Computed values

Crystal; System; Method; Remark; Core-level O 1s binding-energy shift (relative to its element's mean in the defect-free film) [eV]
a-In-Zn-O (cation ratio In:Zn = 2:1); "O atom (of a hydroxyl; neighbours Zn at 1.91 Å (which has 4 O), In at 2.29 Å (6 O); H at 0.974 Å; 0.97 Å from the defect) at an O vacancy holding two H (charge +2; as one H on metal and a hydroxyl; the missing O was bonded to 4 In; nearest metals In at 2.1 Å, In at 2.3 Å, In at 2.3 Å, In at 2.7 Å and Zn at 3.7 Å)"; r2SCAN ΔSCF; "a learned potential made the glass; without the cell's charged background, about 0.2 eV higher per unit of positive charge"; 1.31